Simulation summary

| Compound | Case | Functional | Remark | Electric displacement field in the film's middle [μC/cm²] |
|---|---|---|---|---|
| short-circuited metal-insulator-metal stack (metal: Pd(111), insulator: wurtzite Zn₀.₆₇Mg₀.₃₃O(0001)) | sharp-interface monodomain model, 8 cation planes, ordered supercell with zigzag minority-cation chains, Pd (fcc, Fm-3m) strained to the film's in-plane cell | r²SCAN+rVV10 | not checked against measurements; sensitive to spin | 83.3 |